First-principles data

When conversion of surface-bound cyclo[C(O)CH2CH2CCHCH2CH2CH] to cyclo[C(O)CCH2CH2CHCCH2CH2] by O adatoms, with OH* as co-product, on Pt(111) is calculated with optB88-vdW//rev-vdW-DF2 (remark: the same calculation in rev-vdW-DF2 missed its lab check), the barrier height from the separately adsorbed reactants is 1.05 eV.